Within LAK on r2SCAN geometries, an O atom (neighbours Zn at 1.98 Å (which has 4 O), Zn at 1.99 Å (4 O), In at 2.12 Å (5 O), In at 2.20 Å (4 O); 2.84 Å from the defect) at an O vacancy (charge +1; the missing O was bonded to 4 In; nearest metals In at 1.9 Å, In at 2.2 Å, In at 2.3 Å, In at 2.4 Å and Ga at 3.4 Å) in amorphous In-Ga-Zn oxide (In:Ga:Zn = 3:1:2) (remark: not checked against measurements; a learned potential made the glass; it may ionize in a larger cell) is found to have a Fermi contact coupling A_iso of ¹⁷O of -92.0 MHz, a ¹⁷O HFC tensor principal value of least magnitude of -76.0 MHz, an intermediate-magnitude principal value of the ¹⁷O hyperfine tensor of -77.0 MHz and a principal ¹⁷O HFCC (largest in magnitude) of -124 MHz.
An O atom (neighbours Ga at 1.91 Å (which has 3 O), Ga at 2.00 Å (5 O), Zn at 2.05 Å (4 O), Zn at 2.17 Å (4 O); 3.16 Å from the defect) at an O vacancy (charge +1; the missing O was bonded to 1 In, 1 Ga and 2 Zn; nearest metals Ga at 1.6 Å, Zn at 1.9 Å, Zn at 2.3 Å, In at 2.7 Å and Ga at 3.5 Å) in amorphous phase of In-Ga-Zn-O with 1:3:2 cation stoichiometry was studied in r2SCAN (remark: not checked against measurements; a learned potential made the glass; this form is never the stable one in HSE06), where its Fermi contact coupling A_iso of ¹⁷O equals -42.1 MHz, its ¹⁷O HFC tensor principal value of least magnitude equals -31.7 MHz, its intermediate-magnitude principal value of the ¹⁷O hyperfine tensor equals -31.8 MHz and its principal ¹⁷O HFCC (largest in magnitude) equals -62.8 MHz.
An O atom (neighbours Ga at 1.83 Å (which has 4 O), Zn at 1.95 Å (4 O), Zn at 2.11 Å (5 O); 2.41 Å from the defect) with the most spin in its sphere at interstitial H (charge 0; as H on metal; nearest metals Zn at 1.7 Å, Zn at 1.8 Å, Ga at 3.1 Å, Ga at 3.2 Å and Zn at 3.7 Å) in amorphous phase of In-Ga-Zn-O with 1:1:4 cation stoichiometry was studied in LAK on r2SCAN geometries (remark: a learned potential made the glass; the structure isn't a minimum in HSE06; this form is never the stable one in HSE06), where its Fermi contact coupling A_iso of ¹⁷O equals -44.0 MHz, its ¹⁷O HFC tensor principal value of least magnitude equals -11.0 MHz, its intermediate-magnitude principal value of the ¹⁷O hyperfine tensor equals -12.0 MHz and its principal ¹⁷O HFCC (largest in magnitude) equals -110 MHz.
Within LAK on r2SCAN geometries, an O atom (neighbours Ga at 1.88 Å (which has 4 O), In at 2.03 Å (4 O), In at 2.19 Å (5 O); 2.25 Å from the defect) at an O vacancy (charge +1; the missing O was bonded to 3 In and 1 Ga; nearest metals In at 1.9 Å, In at 2.1 Å, Ga at 2.4 Å, In at 2.6 Å and In at 3.8 Å) in non-crystalline In-Ga oxide of metal composition In:Ga = 1:1 (remark: not checked against measurements; a learned potential made the glass; this form is never the stable one in HSE06) is found to have a Fermi contact coupling A_iso of ¹⁷O of -54.2 MHz, a ¹⁷O HFC tensor principal value of least magnitude of -45.1 MHz, an intermediate-magnitude principal value of the ¹⁷O hyperfine tensor of -45.2 MHz and a principal ¹⁷O HFCC (largest in magnitude) of -72.4 MHz.
Within LAK on r2SCAN geometries, an O atom (neighbours Zn at 1.95 Å (which has 4 O), Ga at 2.03 Å (5 O), In at 2.15 Å (3 O), In at 2.15 Å (6 O); 3.32 Å from the defect) at an O vacancy (charge +1; the missing O was bonded to 1 In, 1 Ga and 2 Zn; nearest metals In at 1.7 Å, Ga at 2.0 Å, Zn at 2.3 Å, Zn at 2.6 Å and Ga at 3.5 Å) in a-InGaZnO4 model prepared by cooling at 3 K/ps (remark: not checked against measurements; a learned potential made the glass; this form is never the stable one in HSE06) is found to have a Fermi contact coupling A_iso of ¹⁷O of -21.5 MHz, a ¹⁷O HFC tensor principal value of least magnitude of -13.2 MHz, an intermediate-magnitude principal value of the ¹⁷O hyperfine tensor of -13.3 MHz and a principal ¹⁷O HFCC (largest in magnitude) of -38.2 MHz.
Within HSE06 on r2SCAN geometries, an O atom (neighbours In at 2.07 Å (which has 5 O), In at 2.09 Å (6 O), In at 2.14 Å (5 O); 3.36 Å from the defect) at an O vacancy (charge +1; the missing O was bonded to 1 In and 2 Ga; nearest metals Ga at 1.7 Å, In at 2.1 Å, Ga at 2.1 Å, Ga at 3.2 Å and In at 3.2 Å) in non-crystalline In-Ga oxide of metal composition In:Ga = 3:1 (remark: not checked against measurements; a learned potential made the glass; this form is never the stable one in HSE06) is found to have a Fermi contact coupling A_iso of ¹⁷O of -49.2 MHz, a ¹⁷O HFC tensor principal value of least magnitude of -38.1 MHz, an intermediate-magnitude principal value of the ¹⁷O hyperfine tensor of -38.5 MHz and a principal ¹⁷O HFCC (largest in magnitude) of -71.0 MHz.
An O atom (neighbours Ga at 1.78 Å (which has 3 O), Ga at 1.92 Å (5 O), Ga at 1.94 Å (5 O); 3.02 Å from the defect) at an O vacancy holding one H (charge 0; as H on metal; the missing O was bonded to 3 Ga; nearest metals Ga at 1.1 Å, Ga at 1.8 Å, Ga at 3.0 Å, Ga at 3.5 Å and Ga at 3.7 Å) in am-Ga2O3 was studied in HSE06 on r2SCAN geometries (remark: not checked against measurements; a learned potential made the glass; this form is never the stable one in HSE06), where its Fermi contact coupling A_iso of ¹⁷O equals -43.0 MHz, its ¹⁷O HFC tensor principal value of least magnitude equals -29.6 MHz, its intermediate-magnitude principal value of the ¹⁷O hyperfine tensor equals -29.7 MHz and its principal ¹⁷O HFCC (largest in magnitude) equals -69.6 MHz.
Within HSE06 on r2SCAN geometries, an O atom (neighbours Zn at 1.93 Å (which has 4 O), Zn at 2.02 Å (4 O), Zn at 2.04 Å (4 O), Zn at 2.20 Å (4 O); H at 2.30 Å; 2.3 Å from the defect) with the most spin in its sphere at an O vacancy holding two H (charge +1; as two H on metals; the missing O was bonded to 4 Zn; nearest metals Zn at 1.7 Å, Zn at 2.0 Å, Zn at 2.5 Å, Zn at 3.2 Å and Zn at 3.5 Å) in non-crystalline In-Zn oxide of metal composition In:Zn = 1:3 (remark: a learned potential made the glass; the structure isn't a minimum in HSE06; this form is never the stable one in HSE06) is found to have a Fermi contact coupling A_iso of ¹⁷O of -33.0 MHz, a ¹⁷O HFC tensor principal value of least magnitude of 14.0 MHz, an intermediate-magnitude principal value of the ¹⁷O hyperfine tensor of 15.0 MHz and a principal ¹⁷O HFCC (largest in magnitude) of -128 MHz.
An O atom (neighbours Zn at 1.97 Å (which has 4 O), In at 2.16 Å (5 O), In at 2.21 Å (4 O), In at 2.29 Å (6 O); 2.87 Å from the defect) at an O vacancy (charge +1; the missing O was bonded to 3 In and 2 Zn; nearest metals In at 2.4 Å, Zn at 2.4 Å, In at 2.5 Å, Zn at 2.5 Å and In at 2.6 Å) in amorphous phase of In-Ga-Zn-O with 4:1:1 cation stoichiometry was studied in LAK on r2SCAN geometries (remark: not checked against measurements; a learned potential made the glass; it may ionize in a larger cell; this form is never the stable one in HSE06), where its Fermi contact coupling A_iso of ¹⁷O equals -73.1 MHz, its ¹⁷O HFC tensor principal value of least magnitude equals -62.4 MHz, its intermediate-magnitude principal value of the ¹⁷O hyperfine tensor equals -62.9 MHz and its principal ¹⁷O HFCC (largest in magnitude) equals -94.1 MHz.
Within LAK on r2SCAN geometries, an O atom (neighbours Ga at 1.83 Å (which has 3 O), Zn at 1.99 Å (4 O), In at 2.12 Å (5 O); 2.9 Å from the defect) at an O vacancy holding one H (charge 0; as H on metal; the missing O was bonded to 1 In, 2 Ga and 1 Zn; nearest metals Ga at 1.7 Å, In at 1.8 Å, Ga at 2.1 Å, Zn at 2.6 Å and Zn at 3.6 Å) in amorphous In-Ga-Zn oxide (In:Ga:Zn = 1:2:1) (remark: not checked against measurements; a learned potential made the glass; this form is never the stable one in HSE06) is found to have a Fermi contact coupling A_iso of ¹⁷O of -40.1 MHz, a ¹⁷O HFC tensor principal value of least magnitude of -28.9 MHz, an intermediate-magnitude principal value of the ¹⁷O hyperfine tensor of -29.4 MHz and a principal ¹⁷O HFCC (largest in magnitude) of -62.1 MHz.
Within LAK on r2SCAN geometries, an O atom (neighbours In at 2.13 Å (which has 5 O), In at 2.16 Å (6 O), In at 2.20 Å (4 O), In at 2.32 Å (5 O); 3.13 Å from the defect) at an O vacancy (charge +1; the missing O was bonded to 3 In and 1 Zn; nearest metals Zn at 1.9 Å, In at 2.1 Å, In at 2.6 Å, In at 2.6 Å and In at 3.2 Å) in amorphous In-Ga-Zn oxide (In:Ga:Zn = 2:1:3) (remark: not checked against measurements; a learned potential made the glass; it may ionize in a larger cell; this form is never the stable one in HSE06) is found to have a Fermi contact coupling A_iso of ¹⁷O of -60.2 MHz, a ¹⁷O HFC tensor principal value of least magnitude of -51.0 MHz, an intermediate-magnitude principal value of the ¹⁷O hyperfine tensor of -51.1 MHz and a principal ¹⁷O HFCC (largest in magnitude) of -78.5 MHz.
Within LAK on r2SCAN geometries, an O atom (neighbours Ga at 1.85 Å (which has 3 O), Ga at 1.87 Å (4 O), Ga at 2.06 Å (6 O); 2.7 Å from the defect) at an O vacancy (charge +1; the missing O was bonded to 1 In and 2 Ga; nearest metals Ga at 1.5 Å, Ga at 1.9 Å, In at 2.4 Å, Ga at 3.5 Å and Ga at 3.5 Å) in non-crystalline In-Ga oxide of metal composition In:Ga = 1:2 (remark: not checked against measurements; a learned potential made the glass; this form is never the stable one in HSE06) is found to have a Fermi contact coupling A_iso of ¹⁷O of -31.0 MHz, a ¹⁷O HFC tensor principal value of least magnitude of -18.0 MHz, an intermediate-magnitude principal value of the ¹⁷O hyperfine tensor of -18.5 MHz and a principal ¹⁷O HFCC (largest in magnitude) of -56.5 MHz.
An O atom (neighbours Ga at 1.83 Å (which has 3 O), Zn at 1.95 Å (4 O), Zn at 2.01 Å (4 O); 3.25 Å from the defect) at an O vacancy (charge +1; the missing O was bonded to 1 Ga and 3 Zn; nearest metals Ga at 1.7 Å, Zn at 1.8 Å, Zn at 2.6 Å, Zn at 2.6 Å and Zn at 3.5 Å) in non-crystalline Ga-Zn oxide of metal composition Ga:Zn = 1:2 was studied in LAK on r2SCAN geometries (remark: not checked against measurements; a learned potential made the glass; this form is never the stable one in HSE06), where its Fermi contact coupling A_iso of ¹⁷O equals -47.6 MHz, its ¹⁷O HFC tensor principal value of least magnitude equals -35.3 MHz, its intermediate-magnitude principal value of the ¹⁷O hyperfine tensor equals -35.8 MHz and its principal ¹⁷O HFCC (largest in magnitude) equals -71.6 MHz.
Within LAK on r2SCAN geometries, an O atom (neighbours Zn at 1.98 Å (which has 4 O), In at 2.12 Å (6 O), In at 2.14 Å (3 O); 3.44 Å from the defect) at an O vacancy holding one H (charge 0; as H on metal; the missing O was bonded to 2 In and 1 Ga; nearest metals Ga at 1.6 Å, In at 1.8 Å, In at 3.2 Å, Ga at 3.2 Å and Zn at 3.5 Å) in amorphous phase of In-Ga-Zn-O with 2:1:2 cation stoichiometry (remark: not checked against measurements; a learned potential made the glass; this form is never the stable one in HSE06) is found to have a Fermi contact coupling A_iso of ¹⁷O of -39.3 MHz, a ¹⁷O HFC tensor principal value of least magnitude of -25.3 MHz, an intermediate-magnitude principal value of the ¹⁷O hyperfine tensor of -25.7 MHz and a principal ¹⁷O HFCC (largest in magnitude) of -66.7 MHz.
Within HSE06 on r2SCAN geometries, an O atom (neighbours Ga at 1.93 Å (which has 5 O), Ga at 1.96 Å (3 O), In at 2.19 Å (5 O); 2.74 Å from the defect) at an O vacancy holding two H (charge +1; as H2; the missing O was bonded to 3 Ga; nearest metals Ga at 1.9 Å, Ga at 2.4 Å, Ga at 2.8 Å, Ga at 3.0 Å and Ga at 3.2 Å) in amorphous phase of In-Ga-Zn-O with 1:4:1 cation stoichiometry (remark: not checked against measurements; a learned potential made the glass; this form is never the stable one in HSE06) is found to have a Fermi contact coupling A_iso of ¹⁷O of -70.3 MHz, a ¹⁷O HFC tensor principal value of least magnitude of -60.1 MHz, an intermediate-magnitude principal value of the ¹⁷O hyperfine tensor of -60.5 MHz and a principal ¹⁷O HFCC (largest in magnitude) of -90.2 MHz.
Within LAK on r2SCAN geometries, an O atom (neighbours Zn at 1.99 Å (which has 4 O), Zn at 2.00 Å (4 O), In at 2.06 Å (5 O), In at 2.12 Å (5 O); 2.47 Å from the defect) at an O vacancy holding two H (charge +1; as two H on metals; the missing O was bonded to 3 In and 1 Zn; nearest metals In at 2.2 Å, In at 2.2 Å, In at 2.5 Å, Zn at 2.6 Å and In at 3.3 Å) in non-crystalline In-Zn oxide of metal composition In:Zn = 2:1 (remark: a learned potential made the glass; the structure isn't a minimum in HSE06; this form is never the stable one in HSE06) is found to have a Fermi contact coupling A_iso of ¹⁷O of -31.0 MHz, a ¹⁷O HFC tensor principal value of least magnitude of -12.1 MHz, an intermediate-magnitude principal value of the ¹⁷O hyperfine tensor of -12.5 MHz and a principal ¹⁷O HFCC (largest in magnitude) of -68.3 MHz.
An O atom (neighbours Ga at 1.86 Å (which has 5 O), Ga at 1.93 Å (5 O), In at 2.16 Å (4 O); 3.34 Å from the defect) at an O vacancy (charge +1; the missing O was bonded to 2 In and 1 Ga; nearest metals In at 1.9 Å, Ga at 2.2 Å, In at 2.2 Å, Zn at 3.8 Å and In at 3.9 Å) in amorphous phase of In-Ga-Zn-O with 2:1:1 cation stoichiometry was studied in LAK on r2SCAN geometries (remark: not checked against measurements; a learned potential made the glass; this form is never the stable one in HSE06), where its Fermi contact coupling A_iso of ¹⁷O equals -22.6 MHz, its ¹⁷O HFC tensor principal value of least magnitude equals -13.7 MHz, its intermediate-magnitude principal value of the ¹⁷O hyperfine tensor equals -13.9 MHz and its principal ¹⁷O HFCC (largest in magnitude) equals -40.2 MHz.
Within HSE06 on r2SCAN geometries, an O atom (neighbours Ga at 1.86 Å (which has 4 O), In at 2.12 Å (5 O), In at 2.13 Å (5 O); 2.89 Å from the defect) at an O vacancy (charge +1; the missing O was bonded to 2 In and 2 Zn; nearest metals Zn at 1.8 Å, In at 2.2 Å, In at 2.5 Å, Zn at 2.6 Å and Ga at 3.3 Å) in amorphous phase of In-Ga-Zn-O with 1:1:2 cation stoichiometry (remark: not checked against measurements; a learned potential made the glass; this form is never the stable one in HSE06) is found to have a Fermi contact coupling A_iso of ¹⁷O of -89.0 MHz, a ¹⁷O HFC tensor principal value of least magnitude of -75.0 MHz, an intermediate-magnitude principal value of the ¹⁷O hyperfine tensor of -76.0 MHz and a principal ¹⁷O HFCC (largest in magnitude) of -115 MHz.
Within HSE06 on r2SCAN geometries, an O atom (neighbours Zn at 1.98 Å (which has 4 O), In at 2.18 Å (6 O), In at 2.19 Å (5 O), Zn at 2.29 Å (4 O); 2.3 Å from the defect) at interstitial H (charge 0; as H on metal; nearest metals Zn at 1.7 Å, Zn at 1.8 Å, In at 3.0 Å, In at 3.1 Å and Zn at 3.2 Å) in non-crystalline In-Zn oxide of metal composition In:Zn = 1:1 (remark: a learned potential made the glass; the structure isn't a minimum in HSE06; this form is never the stable one in HSE06) is found to have a Fermi contact coupling A_iso of ¹⁷O of -27.3 MHz, a ¹⁷O HFC tensor principal value of least magnitude of -2.8 MHz, an intermediate-magnitude principal value of the ¹⁷O hyperfine tensor of -2.9 MHz and a principal ¹⁷O HFCC (largest in magnitude) of -76.3 MHz.
Within LAK on r2SCAN geometries, an O atom (neighbours Ga at 1.83 Å (which has 4 O), Ga at 1.87 Å (3 O), Zn at 2.04 Å (4 O); 3.02 Å from the defect) at an O vacancy (charge +1; the missing O was bonded to 3 Ga; nearest metals Ga at 1.9 Å, Ga at 2.3 Å, Zn at 2.8 Å, Ga at 3.0 Å and Zn at 3.4 Å) in non-crystalline Ga-Zn oxide of metal composition Ga:Zn = 1:1 (remark: not checked against measurements; a learned potential made the glass; this form is never the stable one in HSE06) is found to have a Fermi contact coupling A_iso of ¹⁷O of -83.0 MHz, a ¹⁷O HFC tensor principal value of least magnitude of -73.0 MHz, an intermediate-magnitude principal value of the ¹⁷O hyperfine tensor of -74.0 MHz and a principal ¹⁷O HFCC (largest in magnitude) of -103 MHz.
Within LAK on r2SCAN geometries, an O atom (neighbours Zn at 1.92 Å (which has 3 O), Zn at 1.94 Å (4 O), Zn at 2.00 Å (4 O), Zn at 2.15 Å (5 O); 3.61 Å from the defect) at an O vacancy (charge +1; the missing O was bonded to 5 Zn; nearest metals Zn at 2.2 Å, Zn at 2.2 Å, Zn at 2.3 Å, Zn at 2.4 Å and Zn at 2.7 Å) in non-crystalline Ga-Zn oxide of metal composition Ga:Zn = 1:5 (remark: not checked against measurements; a learned potential made the glass; it may ionize in a larger cell; this form is never the stable one in HSE06) is found to have a Fermi contact coupling A_iso of ¹⁷O of -40.3 MHz, a ¹⁷O HFC tensor principal value of least magnitude of -31.5 MHz, an intermediate-magnitude principal value of the ¹⁷O hyperfine tensor of -31.7 MHz and a principal ¹⁷O HFCC (largest in magnitude) of -57.8 MHz.
Within HSE06 on r2SCAN geometries, an O atom (neighbours Ga at 1.87 Å (which has 3 O), Ga at 1.88 Å (4 O), Ga at 2.09 Å (5 O); 2.49 Å from the defect) at an O vacancy (charge +1; the missing O was bonded to 3 Ga and 1 Zn; nearest metals Ga at 1.7 Å, Ga at 2.1 Å, Ga at 2.1 Å, Zn at 2.7 Å and Ga at 3.5 Å) in non-crystalline Ga-Zn oxide of metal composition Ga:Zn = 5:1 (remark: not checked against measurements; a learned potential made the glass; this form is never the stable one in HSE06) is found to have a Fermi contact coupling A_iso of ¹⁷O of -56.5 MHz, a ¹⁷O HFC tensor principal value of least magnitude of -45.6 MHz, an intermediate-magnitude principal value of the ¹⁷O hyperfine tensor of -45.8 MHz and a principal ¹⁷O HFCC (largest in magnitude) of -78.1 MHz.
An O atom (neighbours Ga at 1.89 Å (which has 4 O), Zn at 2.12 Å (4 O), In at 2.12 Å (5 O), In at 2.20 Å (5 O); 2.66 Å from the defect) at interstitial H (charge 0; as H on metal; nearest metals Zn at 1.7 Å, Ga at 2.5 Å, In at 2.8 Å, Ga at 2.9 Å and In at 2.9 Å) in amorphous phase of In-Ga-Zn-O with 3:2:1 cation stoichiometry was studied in r2SCAN (remark: a learned potential made the glass; this form is never the stable one in HSE06), where its Fermi contact coupling A_iso of ¹⁷O equals -15.6 MHz, its ¹⁷O HFC tensor principal value of least magnitude equals -7.2 MHz, its intermediate-magnitude principal value of the ¹⁷O hyperfine tensor equals -7.2 MHz and its principal ¹⁷O HFCC (largest in magnitude) equals -32.3 MHz.
An O atom (neighbours Ga at 1.84 Å (which has 4 O), Ga at 1.87 Å (4 O), Ga at 2.13 Å (4 O); 4.8 Å from the defect) at an O vacancy holding one H (charge 0; as H on metal; the missing O was bonded to 3 Ga; nearest metals Ga at 1.5 Å, Ga at 2.0 Å, Ga at 2.7 Å, Zn at 2.8 Å and Zn at 3.4 Å) in non-crystalline Ga-Zn oxide of metal composition Ga:Zn = 2:1 was studied in HSE06 on r2SCAN geometries (remark: not checked against measurements; a learned potential made the glass; this form is never the stable one in HSE06), where its Fermi contact coupling A_iso of ¹⁷O equals -160 MHz, its ¹⁷O HFC tensor principal value of least magnitude equals -148 MHz, its intermediate-magnitude principal value of the ¹⁷O hyperfine tensor equals -148 MHz and its principal ¹⁷O HFCC (largest in magnitude) equals -185 MHz.
Within HSE06 on r2SCAN geometries, an O atom (neighbours Ga at 1.82 Å (which has 3 O), Ga at 1.85 Å (4 O), Zn at 1.95 Å (4 O); 3.03 Å from the defect) at an O vacancy (charge +1; the missing O was bonded to 2 In and 2 Ga; nearest metals Ga at 1.9 Å, In at 2.3 Å, Ga at 2.5 Å, In at 2.8 Å and In at 3.6 Å) in amorphous phase of In-Ga-Zn-O with 2:3:1 cation stoichiometry (remark: not checked against measurements; a learned potential made the glass; it may ionize in a larger cell; this form is never the stable one in HSE06) is found to have a Fermi contact coupling A_iso of ¹⁷O of -34.6 MHz, a ¹⁷O HFC tensor principal value of least magnitude of -27.0 MHz, an intermediate-magnitude principal value of the ¹⁷O hyperfine tensor of -27.5 MHz and a principal ¹⁷O HFCC (largest in magnitude) of -49.4 MHz.
An O atom (neighbours Ga at 1.83 Å (which has 3 O), In at 2.11 Å (6 O), In at 2.14 Å (4 O); 2.7 Å from the defect) at an O vacancy holding one H (charge 0; as H on metal; the missing O was bonded to 1 In, 1 Ga and 2 Zn; nearest metals In at 1.7 Å, In at 2.2 Å, In at 2.3 Å, Zn at 2.9 Å and Ga at 3.4 Å) in amorphous In-Ga-Zn oxide (In:Ga:Zn = 4:2:3) was studied in LAK on r2SCAN geometries (remark: not checked against measurements; a learned potential made the glass; this form is never the stable one in HSE06), where its Fermi contact coupling A_iso of ¹⁷O equals -35.6 MHz, its ¹⁷O HFC tensor principal value of least magnitude equals -28.1 MHz, its intermediate-magnitude principal value of the ¹⁷O hyperfine tensor equals -28.3 MHz and its principal ¹⁷O HFCC (largest in magnitude) equals -50.3 MHz.